According to r2SCAN+rVV10, cesium copper magnesium bromide (Cs2Cu2MgBr6) (space group No. 12) has an enthalpy of formation of -1.3 eV per atom.

At the r2SCAN+U+rVV10 level, cesium chromium bromide (Cs3CrBr6) (space group No. 14) shows a hole effective mass along the b axis of 5.5 m_e and an effective hole mass along a direction 2° from the a axis of 8.2 m_e.

At the r2SCAN+U+rVV10 level, Rb3MnIn3Br8 (space group R-3m) shows an average volume per atom of 39 A^3/atom.

At the r²SCAN level, intermetallic Ta2Cr3Cu (space group No. 194) shows a Ta 5d electron count per atom (filled states) of 4.0, an occupied Ta 5d band centre relative to E_F of -2.13 eV, a Cr 3d electron count per atom (filled states) of 5.2, an occupied Cr 3d band centre relative to E_F of -1.94 eV, a Cu 3d electron count per atom (filled states) of 9.6 and an occupied Cu 3d band centre relative to E_F of -3.82 eV.

According to r²SCAN, intermetallic FeSn2 (space group No. 225) has an imaginary part of the dielectric constant due to interband transitions at 0.5 eV of 65, an imaginary part of the dielectric constant due to interband transitions at 0.75 eV of 55, an imaginary part of the dielectric constant due to interband transitions at 1 eV of 41, an imaginary part of the dielectric constant due to interband transitions at 1.25 eV of 37, an imaginary part of the dielectric constant due to interband transitions at 1.5 eV of 34 and an imaginary part of the dielectric constant due to interband transitions at 2 eV of 27.

According to r2SCAN+rVV10, Ba2ZnGeN (space group No. 11) has a minimum Zn–N interatomic distance of 1.91 Å, a minimum Zn–Ge interatomic distance of 2.51 Å and a minimum Ba–N interatomic distance of 2.69 Å.

At the r²SCAN level, holmium rhenium oxide (Ho2ReO5) (space group No. 87) shows a minimum Re–O interatomic distance of 1.91 Å and a minimum Ho–O interatomic distance of 2.25 Å.

At the r²SCAN level, ZrCuSiAs-type LaZnAsO shows a ΔE(VB1–VB2) of 0.00 eV.